| compound | space group | theory | remark | theoretical VBM–CBM gap [eV] |
|---|---|---|---|---|
| Cu5ScO4 | P-3m1 | r2SCAN | - | 0.8 |
| K₃Mn₅Al₂Ti₂O₁₈ | P1, no. 1 | HSE06 | - | 2.4 |
| Na₁₇Nd₁₁Bi₈O₃₆ | Cm, no. 8 | HSE06 | 4f levels left out | 1.3 |
| CsPF6 | F-43m | r2SCAN | - | 8.4 |
| CsK4GeO3(NH)(NH2) | P1 | HSE06 | - | 3.9 |
| Zn₇NiO₈ | Cm, no. 8 | r2SCAN+U | - | 0.9 |
| Mn₂TaO₆ | P4₂nm, no. 102 | HSE06 | - | 1.6 |
| Mn₃C₆N₈S₃ | P6̄, no. 174 | r2SCAN+rVV10 | - | 1.5 |